First-principles data

formula	symmetry	case	theory	remark	result
wurtzite aluminium nitride	-	substitutional Ag impurity at the Al site (AgAl), spin magnetic moments of 3 and 2 μB in charge states +1 and 0, respectively	DD-r2SCAN	-	configuration coordinate displacement ΔQ for the +1/0 transition 1.06 amu^½ Å; largest shift in atomic position between the relaxed +1 and 0 charge states 0.07 Å
niobium(IV) carbide	Fm$\bar{3}$m, #225	vacancy-assisted Re migration, on the Nb sublattice, in a pair with one Nb vacancy	PBEsol on r2SCAN geometries	not checked against measurements; the ideal crystal is unstable in this method; activation energies built on it missed their lab check	migration energy for three-dimensional diffusion 4.77 eV; peak energy of the highest impurity–vacancy exchange step, measured from the most strongly bound impurity–vacancy pair 4.00 eV
H diffusion along the Σ19 (116)[1-10] symmetric tilt grain boundary in bcc Mo	-	-	RPBE	the same calculation in r2SCAN missed its lab check	substitutional H energy relative to the most stable H site there 0.92 eV; ΔE(H_i) relative to the most stable H state there 0.00 eV
the reaction Si3H8* → SiH3SiH2SiH2* + H* on Si-terminated TaSi2(10-12) precovered with 11.8 Si per nm²	-	1.53 nm² cell	RPBE//rev-vdW-DF2	-	reverse activation barrier from the separately adsorbed products 1.77 eV; transition-state level on the energy profile, with the gas-phase reactant as zero 0.92 eV
antisite ruthenium on the aluminum sublattice of RuAl at 4.2 Å depth from the Al/Ru-terminated (110) surface	-	-	rev-vdW-DF2	magnetic, but relaxed without spin	height h of Ru above the top atoms of the bare surface -4.22 Å; off-site displacement of Ru 0.00 Å; interatomic distance between Ru and the closest other Ru 2.60 Å; shortest d(Ru–Al) 2.98 Å; Bader charge of the ruthenium atom -0.06 e; maximum host-atom displacement Δr$_{max}$ 0.07 Å
the reaction NH* + O* → OH* + N* on Al/Cu-terminated θ-CuAl2(101)	-	-	optB88-vdW//rev-vdW-DF2	not checked against measurements; the surface itself rearranges	reaction energy for separately adsorbed reactants and products 0.76 eV
glassy Si$_2$N$_2$O	-	reaction Si-O + CH3OH → Si-OCH3 + H-O of one molecule with one Si-O bond, mean from a sample of 3 typical bonds	rev-vdW-DF2 on r2SCAN+rVV10 geometries	barely checked against measurements; a learned potential made the glass; probably about 0.2 eV too low, to judge by coupled cluster on molecules; at some sites the attacked bond doesn't fully break; at some sites a higher saddle may lie on the way	ΔE‡ (relative to the separated gas molecule and glass) 3.51 eV
amorphous Al2SiO5	-	reaction Al-O + NH3 → Al-NH2 + H-O of one molecule with one Al-O bond, at one 1.7 Å bond picked for a low transition state, with the attacked Al bonded to 4 O, and the leaving O to 2 Al at an angle of 126° to the bond	r2SCAN on r2SCAN+rVV10 geometries	barely checked against measurements; a learned potential made the glass; other bonds change too; probably about 0.2 eV too low, to judge by coupled cluster on molecules; the search is unsure in glasses with a metal; includes the molecule's move from another atom, where it may react more easily; the attacked bond doesn't fully break	activation energy E$_a$ from the lowest-energy pre-reaction state at the bond 0.75 eV
the reaction BH3* → BH2* + H* on Rh(111) precovered with 11.9 F per nm²	-	1.01 nm² cell	harmonic transition-state theory on rev-vdW-DF2	this method missed its lab check on clean surfaces' barriers; any barrier to entering the layer is left out	base-10 logarithm of the reaction probability per incident gas molecule at 300 °C, if not blocked by the layer 0.0
rutile GeO2	P42/mnm	Pt on Ge's site, net spin 1 μB at charge +1 and 0 μB at charge 0	DD-r2SCAN	-	(0/+) charge transition level above the VBM 0.93 eV; (0/+) charge transition level below the CBM 4.07 eV
amorphous HfO$_2$ with a surface OH density of 6.7 nm⁻²	-	O atom (bonded to C, and to Hf of the surface) of intact adsorbed Co(CO)3(NO), at a coverage of 0.84/nm²	r2SCAN+rVV10	one small patch, and a learned potential made the glass	internuclear distance of the oxygen-carbon bond 1.14 Å; r(O_ads–Hf_surf) 2.73 Å; z − z(top heavy atom of the adsorbate-free surface) -1.4 Å
gas-phase ligand exchange W((CH3)3CN)2(N(CH3)2)2 + BH3 → WH((CH3)3CN)2(N(CH3)2) + BH2N(CH3)2	-	-	transition-state theory with Eckart tunneling on PW6B95-D3(BJ)//ωB97X-D3(BJ)	not checked against measurements; in ωB97M-V at 300 °C it's limited by collisions, so only an upper bound; overstated, as the saddle lies below the reactants	log₁₀ of the second-order rate constant (cm³ molecule⁻¹ s⁻¹) in the infinite-pressure limit at 100 °C -9.2; log₁₀ of the second-order rate constant (cm³ molecule⁻¹ s⁻¹) in the infinite-pressure limit at 200 °C -9.2; log₁₀ of the second-order rate constant (cm³ molecule⁻¹ s⁻¹) in the infinite-pressure limit at 300 °C -9.1; log₁₀ of the second-order rate constant (cm³ molecule⁻¹ s⁻¹) in the infinite-pressure limit at 400 °C -9.1
β-Si$_3$N$_4$(0001) covered with NH$_2$ (6.0 nm⁻²) and NH (6.0 nm⁻²)	-	loss peak (mostly the N-H stretch of weakly hydrogen-bonded NH bonded to two Si) in the infrared difference spectrum (after less before, reacting groups only, field normal to the surface, 20 cm-1 line width) of the step N-H* + SiCl4 → N-SiCl3* + HCl, simulation cell of 1.5 nm²	r2SCAN+rVV10	such values missed their lab check in r2SCAN+rVV10; the product may have lower forms	harmonic vibrational wavenumber ν̃ 3395 cm^-1
elementary step RhCl(CO)$_2$* → Rh(CO)$_2$* + Cl* on RhAl(110) (Al/Rh termination) precovered with 5.9 Cl nm⁻²	-	A = 1.01 nm²	RPBE//rev-vdW-DF2	an adsorbed state may be short-lived; the saddle has no imaginary mode on a rigid slab	forward barrier E$_a$,fwd, referenced to the adsorbed reactant 0.00 eV
amorphous In-Zn oxide (In:Zn = 1:3)	-	O atom (bonded to 2 In and 2 Zn; 2.99 Å from the defect) at interstitial H (charge +1; as a hydroxyl; nearest metals Zn at 2.4 Å, Zn at 2.4 Å, Zn at 2.6 Å, Zn at 2.6 Å and In at 2.6 Å)	HSE06 on r2SCAN geometries	such values missed their lab check; a learned potential made the glass	C_Q(¹⁷O) 2.87 MHz
amorphous In-Ga-Zn-O (In:Ga:Zn = 1:4:1)	-	In atom (with a share of the trapped electrons; neighbours O at 2.17, 2.19, 2.29 and 2.32 Å; nearest metal Zn at 2.57 Å; 4.3 Å from the defect) at interstitial H (charge -1; as a hydroxyl; nearest metals Zn at 2.3 Å, Ga at 2.3 Å, In at 2.5 Å, Ga at 2.8 Å and Ga at 3.0 Å)	r2SCAN	not checked against measurements; a learned potential made the glass; metals trap two of the electrons, and in HSE06 such forms are almost never as stable as charge +1; without the cell's charged background, about 0.2 eV higher per unit of positive charge; with the core hole its sign may differ	initial-state In 1s core-level binding energy shift relative to the In average in the defect-free film -0.12 eV; initial-state In 1s core-level shift (CLS) from the same atom's binding energy in the pristine structure -0.79 eV
α-cristobalite SiO2(101) with 4.9 single silanols per nm²	-	band of the rock of OH2 bonded to La (mixed with the wag of OH2 bonded to La; one mode per cell) at the reacting site before the step La-O-H* + HfCl4 → La-O-HfCl3* + HCl (earlier: LaCp3 binds at O-H and loses Cp as CpH, then H2O replaces the grafted group's Cp with OH, releasing CpH (twice)), 1.6 nm² cell	rev-vdW-DF2	not checked against measurements; other bonds also changed, which the equation doesn't show; less sure, as it couples to atoms that were held	IR band intensity per simulation cell (electric field along the surface normal) 41 km/mol
Ga-Zn-O in the amorphous phase (Ga:Zn at. ratio 1:2)	-	O atom (bonded to 3 Zn; 3.16 Å from the defect) at an O vacancy (charge 0; the missing O was bonded to 1 Ga and 3 Zn; nearest metals Zn at 1.5 Å, Ga at 1.7 Å, Zn at 2.2 Å, Zn at 2.2 Å and Zn at 3.3 Å)	r2SCAN	not checked against measurements; a learned potential made the glass; with the core hole its sign may differ	initial-state O 1s core-level binding energy shift relative to the O average in the defect-free film -0.66 eV; initial-state O 1s core-level shift (CLS) from the same atom's binding energy in the pristine structure -0.16 eV
pristine Ir(111)	-	band of the symmetric Ir-O stretch of O bonded to three Ir (one mode per cell) at the reacting site after the step MoO2Cl2 → MoOCl2* + O*, simulation cell of 1.0 nm²	PBEsol	not checked against measurements; the product may have lower forms	IR band intensity per simulation cell (electric field along the surface normal) 1.5 km/mol
alpha-germanium	-	substitutional Cd dopant (CdGe), ground-state configuration in each charge state	HSE06	a charge isn't stable at this strain	charge transition level ε(0/-1) relative to the VBM at +2% biaxial strain in the (001) plane, most favorable defect orientation -0.107 eV; defect level E(0/-1) − E$_v$ in the most stable orientation, uniaxially stressed along [110] to -1% strain -0.004 eV
substitutional Cl at the O site in a-InGaZnO with In:Ga:Zn = 1:1:4	-	-	DD-PBE0	a learned potential made the glass; not checked against measurements; the sites that gave a value needn't be typical	standard deviation over sites of the Fermi level, counted upwards from the conduction band minimum, at which the ion takes two electrons and parts into a neutral O vacancy and a distant ion (charge +1) 0.19 eV
RuO4 adsorbed on bare Cu(100)	-	coverage 0.99 per nm², intact	r2SCAN+rVV10	-	net atoms-in-molecules (Bader) charge on the adsorbate -1.82 e; adsorbate-induced work-function shift, Δφ 0.59 eV; absolute net spin population of the adsorbate from Hirshfeld analysis 0.81 Bohr magnetons
free-standing (011) slab of monoclinic (P21/c) Hf$_{0.5}$Zr$_{0.5}$O$_2$ with 8 cation layers	-	alternating Hf and Zr planes, 1 O per surface per 38 Å² cell replaced by 2 Cl each	r2SCAN+rVV10	not checked against measurements	mean bond length of Cl bound to 1 cation (at the face with the lower vacuum level) 2.34 Å; mean Bader charge of Cl bound to 1 cation (at the face with the lower vacuum level) -0.63 e; average bond length d$_{avg}$ of Cl coordinated to 2 metal atoms at the surface with lower E$_{vac}$ 2.68 Å; mean net Bader charge of Cl with 2 nearest-neighbor cations at the face with the lower E$_{vac}$ -0.67 e; average bond length d$_{avg}$ of O coordinated to 3 metal atoms at the surface with lower E$_{vac}$ 2.10 Å; mean net Bader charge of O with 3 nearest-neighbor cations at the face with the lower E$_{vac}$ -1.30 e
first transition state (TS1) along the pathway by which H$_3$PO$_4$ breaks the Si–O bond of SiF$_3$-OSi(OH)$_3$ (a cluster representing SiO$_2$) in water	-	4 further explicit waters, etchant at 1 mol/L, associative path; at this point: Si-O forms	B3LYP-D4/C-PCM	-	Si-O bond distance (bond to the leaving group) 1.601 Å; imag. freq. (abs. value) 152 cm^-1; forming Si–O bond distance 2.247 Å; angle between the incoming and leaving groups at the reaction center 85 °